Simulation summary

crystal, system, method, remark, free-surface segregation energy from a substitutional site in bulk Ir (negative if bound) (solute at its most stable site on either fracture surface) [eV]
Mn solute at the Σ3 (112)[11̄0] STGB in fcc Ir, 1 solute atom per 0.72 nm², r2SCAN, not checked against measurements, -0.57